Simulation summary

We ran LDA on Au2Nb3V (space group Amm2) (remark: doubtful: it includes the strain energy of another functional's geometry) and found that its Nb2Au–V2Au mixing energy (Fmmm endmembers as reference) is 20.60 meV/atom. When Au2NbV3 (space group Amm2) is calculated with optB88-vdW (remark: doubtful: it includes the strain energy of another functional's geometry), the Nb2Au–V2Au mixing energy (Fmmm endmembers as reference) is 15.03 meV/atom.